{"compound": "La2YB10O19", "space_group": "C2", "method": "r²SCAN", "bulk modulus (K) [GPa]": 109}
{"compound": "GeVY", "space_group": "P4/nmm", "method": "r²SCAN", "bulk modulus (K) [GPa]": 101}
{"compound": "I₁₂RuY₇", "space_group": "R3̄", "method": "r2SCAN+rVV10", "bulk modulus (K) [GPa]": 21.2}
{"compound": "Ga2TeSe2", "space_group": "Cc", "method": "r2SCAN+rVV10", "bulk modulus (K) [GPa]": 31.1}
{"compound": "InOY₃", "space_group": "P6₃/mmc", "method": "r²SCAN", "bulk modulus (K) [GPa]": 71.8}
{"compound": "Ir₉RuW₂", "space_group": "P4/mmm", "method": "r²SCAN", "bulk modulus (K) [GPa]": 356}
{"compound": "SrMg2(AsO4)2", "space_group": "P-1", "method": "r²SCAN", "bulk modulus (K) [GPa]": 56.5}
{"compound": "NbO₃Tl", "space_group": "R3̄", "method": "r2SCAN+rVV10", "bulk modulus (K) [GPa]": 30.7}
{"compound": "Hf6CoGa2", "space_group": "P-62m", "method": "r²SCAN", "bulk modulus (K) [GPa]": 127}
{"compound": "Bi₃NbO₉Ti", "space_group": "P2₁", "method": "r²SCAN", "bulk modulus (K) [GPa]": 74.1}
{"compound": "PdSr₄Zn", "space_group": "C2/c", "method": "r²SCAN", "bulk modulus (K) [GPa]": 20.3}
{"compound": "Ag₂CaGeS₄", "space_group": "I222", "method": "r²SCAN", "bulk modulus (K) [GPa]": 38.2}